Simulation summary

According to HSE03+SOC, the (0 0 1) W₂GeSi₃ surface [P2₁/m] (7.9 Å film) has a computed band gap of 0.00 eV. At the DFT-r2SCAN level, the point defect V_N⁰ (next to 6 Sc) in ScInN₂ [Pmmm] (24-atom cell, from the pure elements) shows a formation energy of 4.81 eV.